MACE-MPA-0 (machine-learned potential) run on cubic perovskite yttrium orthoaluminate finished: modulus of rigidity (Hill average) = 128.1 GPa, Young's modulus (Voigt–Reuss–Hill average) = 314.0 GPa, C11 = 346.3 GPa, C12 = 113.6 GPa, C44 = 136.5 GPa